rutile TiO2 (P42/mnm), Be on Ti's site | HSE (remark: the host's gap is unsure) | transition level above valence band (+2/-2) 1.05 eV | transition level below conduction band (+2/-2) 2.35 eV
methylated a-SiO2 slab modeling SiOCH, bearing 2.8 Si-CH3 groups and 1.4 OH groups per nm², reaction imidazole → N2C3H3* + H* (by N-H scission, opening one of the surface's Si-O bonds), 10 Pa gas pressure, 1.45 nm² cell | transition-state theory on HSE06-D3(BJ)//r²SCAN+rVV10 (remark: r2SCAN+rVV10 missed its lab check on sticking probabilities; a lower path may exist; one patch of a glass that a learned potential made; the product can fall back, so it assumes a further step that takes 1 s; the slab may have a lower form; with estimated vibrations) | log10 of the net rate per site in s⁻¹, ignoring competing reactions (150 °C) -24.5 | log10 of the net rate per site in s⁻¹, ignoring competing reactions (250 °C) -22.3 | log10 of the net rate per site in s⁻¹, ignoring competing reactions (350 °C) -20.9 | log10 of the net rate per site in s⁻¹, ignoring competing reactions (450 °C) -19.9
amorphous phase of InGaZnO4 (3 K/ps quench), Ga atom (bonded to 4 O; 2.99 Å from the defect) at an O vacancy holding one H (charge -1; as H on metal; the missing O was bonded to 2 Ga and 1 Zn; nearest metals Ga at 1.6 Å, Zn at 1.7 Å, Ga at 2.1 Å, Ga at 3.1 Å and Zn at 3.5 Å) | HSE06 on r²SCAN geometries (remark: such values missed their lab check; a learned potential made the glass; it may ionize in a larger cell; metals trap two of the electrons, and in HSE06 such forms are almost never as stable as charge +1) | quadrupole coupling C_Q of ⁷¹Ga -15.1 MHz
reaction TiCl* + H* → Ti* + HCl* on Si-terminated C49-TiSi2(021) (axes a < c < b) | rev-vdW-DF2 (remark: this method puts whole depositions too far uphill) | reaction energy (each species adsorbed separately) 2.34 eV
clean (001)-oriented monoclinic WO3 surface | r²SCAN ΔSCF on r²SCAN+rVV10 geometries (remark: its lab check passed, but had no case like this; its calibration, in a metal, may not carry over) | core-level W 4f7/2 binding energy (interior line, about 8 Å deep, from the vacuum level, calibrated to one measured line) 41.65 eV
one Au atom on a free-standing pristine MoSe2 monolayer with the trigonal prismatic 1H structure, adsorption geometry, 81-atom sheet under periodic boundary conditions | r²SCAN+rVV10 | highest filled level relative to the vacuum (on the atom's side) -5.10 eV | lowest empty level relative to the vacuum (on the atom's side) -4.59 eV
the aqueous cleavage of the Si-N bond of Si(OH)3-NHSi(CH3)3 (a cluster model of SiCN) by H3PO4, 3 further explicit waters, etchant at 1 mol/L, associative path | ωB97M-V/SMD//B3LYP-D4 (remark: this method missed its lab check; ωB97M-V's Si-N barriers are far below those from measured etch rates) | Gibbs energy barrier at 25 °C (largest rise from the reactants or any minimum reached first) 21.8 kJ/mol | log10 of the Eyring rate per bond in s⁻¹ (25 °C, 1 mol/L of etchant) 9.0 | log10 of the second-order Eyring rate constant per bond in L mol⁻¹ s⁻¹ (25 °C, dilute limit) 9.7
surface-hydroxylated m-HfO2(-111) (2.3 OH_t and 2.3 OH_br per nm²), surface O atom (bonded to Hf, and to Mo of the adsorbate; accepting an H bond from O; 0.1 Å above the adsorbate-free surface's top heavy atom) beside the adsorbed product of the step O-MoO2Cl* + H2O → O-MoO2(OH)* + HCl (earlier: MoO2Cl2 binds at O-H and loses Cl as HCl), adsorbed at an areal density of 0.76/nm² | r²SCAN ΔSCF on r²SCAN+rVV10 geometries (remark: its lab check passed, but had no case like this; the product may have lower forms) | core-level O 1s binding energy (from the vacuum level of the adsorbate-free surface, calibrated to one measured line) 536.26 eV | core-level O 1s binding-energy shift (relative to the substrate's own line) 1.06 eV | initial-state part of the O 1s shift (relative to the substrate's own line) 1.18 eV | final-state (screening) part of the O 1s shift (relative to the substrate's own line) -0.12 eV
the gas-phase dissociation CFBr2I → CFBrI + Br | PBE0-D3(BJ)//ωB97X-D3(BJ) (remark: not checked against measurements) | bond dissociation energy at 0 K 2.40 eV
amorphous oxide of In and Zn in the atomic ratio 2:1, H atom (of a hydroxyl; nearest O at 0.984 and 1.92 Å; its O has In at 2.16 Å (which has 6 O), In at 2.30 Å (6 O)) at interstitial H (charge -1; as a hydroxyl; nearest metals Zn at 2.2 Å, In at 2.6 Å, Zn at 2.9 Å, In at 3.1 Å and In at 3.1 Å) | HSE06 on r²SCAN geometries (remark: such values missed their lab check, which had only other elements; a learned potential made the glass; the structure isn't a minimum in HSE06; it may ionize in a larger cell; metals trap two of the electrons, and in HSE06 such forms are almost never as stable as charge +1; includes a lasting rearrangement of the glass) | quadrupole coupling C_Q of ²H 0.238 MHz | field-gradient asymmetry η 0.08
4H-silicon carbide, Ti atom occupying a C lattice site, substitutional site 2b, coordination number 4 with Si ligands, mean bond length at the site 1.88 Å | HSE (remark: less sure for a partly filled d or f shell; a charge may not be stable; the host's gap may be too narrow; this method missed its lab check) | transition level above valence band (+3/+2) 0.16 eV | transition level below conduction band (+3/+2) 2.98 eV
bare W(110), reaction MoCp2H2 → MoH(C5H5)2* + H* (MoCp2H2 = bis(cyclopentadienyl)dihydridomolybdenum) at a full inhibitor layer of (dimethylamino)trimethylsilane (bound by SiMe3(NMe2) → SiC5H14N* + ½ H2; 2.0 per nm²), less one molecule per cell,, 1.48 nm² cell | optB88-vdW//r²SCAN+rVV10 (remark: not checked against measurements) | reaction energy (from the separated reactants to the adsorbed products) -3.48 eV
HF + SiH2(NH2)(NHSiH3) → SiH2F(NH2) + SiH3(NH2) (in water), purely implicit solvation in pure water, undissociated molecules at 1 M | LC-ωPBE-D3(BJ)/SMD//B3LYP-D4 (remark: checked against only a few measurements; the continuum hydrates HF too weakly) | Gibbs energy of reaction at 25 °C -75.0 kJ/mol
substitutional fluorine impurity (F_O) in an amorphous oxide of Ga and Zn in the atomic ratio 1:5, avg. of 4 sites, 1 Ga + 3 Zn around the substituted O position | HSE (remark: a learned potential made the glass; not checked against measurements; some of its traps are shallow in r2SCAN, and may ionise in a larger cell) | transition level below conduction band (+1/-1) -0.32 eV
O interstitial in amorphous In-Ga-Zn-O (In:Ga:Zn = 5:1:3), site with a peroxo group for q = 0, binding Zn (2.03 Å) and two In (2.18, 2.65 Å) through one O, and two In (2.10, 2.16 Å) through the other | HSE (remark: a learned potential made the glass; not checked against measurements, and a related check on crystals missed; one site in one model) | transition level above valence band (0/-2) 1.61 eV
bare Ru(0001), tetrakis(dimethylamido)hafnium adsorbed on a full inhibitor layer of HCOOH (bound by HCOOH → CHO2* + ½ H2; 7.6 per nm²), 1.57 nm² cell | r²SCAN+rVV10 | shortest distance from the molecule's Hf to an inhibitor's H 2.96 Å | height of the precursor's Hf above the undisturbed layer's top heavy atom 3.8 Å | net Bader charge of the adsorbed molecule 0.05 e
GaN(0001), with three Cl for every four top Ga atoms, etch step *GaCl + HCl(g) → *GaCl-Cl + H (on 1 N) (HCl splitting its H-Cl bond), reactant-state bonds at one N centre: r(N–Ga) = 1.93/1.94/1.95/1.98 Å, cell area = 1.05 nm² | r²SCAN+rVV10 (remark: the polar slab has an unscreened field) | length of the new Ga-Cl bond in the product 2.76 Å
β-Si3N4(0001) with 6.0 NH2 and 6.0 NH per nm², band of the rock of CH3 bonded to Si (mixed with the antisymmetric Si-C stretch of CH3 bonded to Si; the 4th highest in wavenumber of 4 such; one mode per cell) at the reacting site after the step N-H* + SiMe3(NMe2) → N-SiMe2(NMe2)* + CH4, 1.5 nm² cell | GGA-PBEsol (remark: not checked against measurements; the product may have lower forms; rough, from few k-points) | infrared intensity (per cell, summed over both in-plane directions) 6.5 km/mol
gaseous LuBr2, name: lutetium dibromide | ωB97M-V//ωB97X-D3(BJ) (remark: not checked against measurements) | vertical ionization energy 7.01 eV | adiabatic ionization energy 6.89 eV | vertical electron affinity 1.71 eV | adiabatic electron affinity 1.93 eV | anion vertical detachment energy 2.02 eV
TiF2(NH2) + F channel of gas-phase TiF3(NH2) dissociation | ωB97M-V//ωB97X-D3(BJ) (remark: not checked against measurements) | bond dissociation energy at 0 K 5.64 eV
dissociative attachment of a free electron to BBr3 (gas phase, products BBr2⁻ and Br) | CCSD(T)//ωB97X-D3(BJ) (remark: not checked against measurements) | thermochemical threshold energy at 0 K 2.47 eV
alpha-Al2O3 (R-3c), Be on Al's site, in its lowest form at each charge | DD-r²SCAN (remark: the supercell may bias an open shell's anisotropy; not checked against measurements) | slope of the formation energy with tensile biaxial strain in the (001) plane (charge +1, Fermi level at the valence band top) 111 meV/% | slope of the formation energy with tensile strain under uniaxial stress along [100] (charge +1, Fermi level at the valence band top, minimum over orientations) 33 meV/% | slope of the formation energy with tensile strain under uniaxial stress along [100] (charge +1, Fermi level at the valence band top, maximum over orientations) 43 meV/%
pseudomorphic W on clean MgO(100) | rev-vdW-DF2 (remark: the same calculation in r2SCAN+rVV10 missed its lab check on wetting) | energy per atom to add monolayer 1 from the unstrained bulk metal (negative if it wets) 3.47 eV | energy per atom to add monolayer 2 from the unstrained bulk metal 0.00 eV | energy per atom to add monolayer 3 from the unstrained bulk metal 0.54 eV | change in surface energy from the first monolayer, against the bulk metal 6.32 J/m² | binding energy per atom of the first monolayer against free atoms (positive if bound) 5.26 eV
reactant complex of the gas-phase reaction SiCl(CH3)3 + Si(O)(OSiH3)2 → Si(CH3)3(OSiCl(OSiH3)2), singlet; second reactant: a molecular model of a silanone, which is an Si=O; surface modeled: silica | PBE0-D3(BJ)//ωB97X-D3(BJ) (remark: not checked against measurements) | enthalpy at 298 K relative to the separated reactants -66.4 kJ/mol